formula & space group & system & method & remark & result \\
\hline
β-As2Te3 & R-3m & Te vacancy & a hydrogen-like model (on r2SCAN+rVV10's band mass) & a hydrogen-like estimate & distance of the anion vacancy's deepest level from a band edge, by DD-RSH-CAM 0.00 eV; defect's donor level by DD-RSH-CAM, below the conduction-band bottom 0.00 eV \\
YHf2N3 & P-3m1, #164 & - & r2SCAN, from the Fermi surface & - & mean plasma frequency 6.73 eV \\
NaY2NS2 & P-3m1, #164 & - & r2SCAN & - & bulk modulus 74 GPa \\
calcium selenite & P2_1/c, #14 & (100) facet & r2SCAN & - & surface energy 0.3 J/m2 \\
Pt2Cu13 & P-1, #2 & - & r2SCAN & - & magnetic moment 0.0 μB/atom \\
GdNiAl4 & Cmcm & - & r2SCAN & - & largest atomic moment 7.13 μB; magnetisation 0.00 T; size of the spin polarisation at Fermi level 0.00 %; lead of parallel spins over the best other order -19 meV per magnetic atom \\
LaPt & Cmcm, #63 & (111) facet & r2SCAN+rVV10 & - & surface energy 1.1 J/m2 \\
Hg3TeS2 & Cc, #9 & (33-1) facet & r2SCAN & - & surface energy 0.2 J/m2 \\
La3HgO2 & Immm, #71 & (013) facet & r2SCAN & - & work function 2.6 eV \\
ScMg11Hg & C2/m, #12 & - & r2SCAN & - & density 2.91 g/cm³; energy above competing phases 75 meV/atom; cohesive energy 1.81 eV/atom; states at Fermi level 0.39 per eV per atom \\
Ba6La2Ga4O15 & Cc & - & r2SCAN & - & density 6.23 g/cm³; energy above competing phases -1 meV/atom; cohesive energy 5.57 eV/atom \\
Mg3MoO6 & R-3, #148 & - & r2SCAN & - & hole self-trapping energy 0.948 eV; depth of the self-trapped hole's level 2.30 eV \\